{"compound": "ferroelectric orthorhombic HfO2", "system": "substitutional zirconium on the hafnium site, charge -1, spin 1/2, about C1 symmetry, nucleus: Zr with 7 O at 2.10 to 2.29 Å, part of the defect and with the most spin", "method": "HSE06", "remark": "the electron may be partly the host's own", "net spin on the atom (in its Voronoi cell) [electrons]": 0.476, "net s spin on the atom (in its PAW sphere) [electrons]": 0.040, "net p spin on the atom (in its PAW sphere) [electrons]": 0.001, "net d spin on the atom (in its PAW sphere) [electrons]": 0.347, "net f spin on the atom (in its PAW sphere) [electrons]": 0.001}
{"compound": "4H-SiC", "system": "carbon vacancy paired with substitutional vanadium on the silicon site, 4H polytype, charge -2, spin 1/2, on the hexagonal site of C and the quasi-cubic site of Si, about Cs symmetry, nucleus: Si with 4 C at 1.84 to 1.92 Å, 3.26 Å from the atom with the most spin, mean of 2 alike", "method": "PBEsol on HSE06 geometries", "net spin on the atom (in its Voronoi cell) [electrons]": 0.011}
{"compound": "ordered Hf0.5Zr0.5O2", "space_group": "Pc, No. 7", "system": "interstitial hydrogen atom paired with substitutional tungsten on the hafnium site, polar orthorhombic phase, Hf and Zr in alternate (001) planes, charge -2, spin 1/2, about C1 symmetry, nucleus: Hf with 7 O at 2.03 to 2.31 Å, 3.83 Å from the atom with the most spin", "method": "DD-PBE0 on HSE06 geometries", "net spin on the atom (in its Voronoi cell) [electrons]": 0.001}
{"compound": "Si", "system": "interstitial lithium atom paired with a substitutional gold dopant, charge -1, spin 1/2, about C1 symmetry, nucleus: Si with 4 Si at 2.36 to 2.37 Å, 3.86 Å from the atom with the most spin", "method": "DD-PBE0 on HSE06 geometries", "net spin on the atom (in its Voronoi cell) [electrons]": 0.030}
{"compound": "monoclinic ZrO2", "space_group": "P21/c, No. 14", "system": "interstitial fluorine atom paired with substitutional fluorine on the oxygen site, charge -1, spin 1/2, on the O site with 3 Zr at a mean 2.09 Å, about C1 symmetry, nucleus: Zr with 7 O at 2.05 to 2.21 Å, 4.08 Å from the atom with the most spin", "method": "r2SCAN on HSE06 geometries", "net spin on the atom (in its Voronoi cell) [electrons]": 0.012}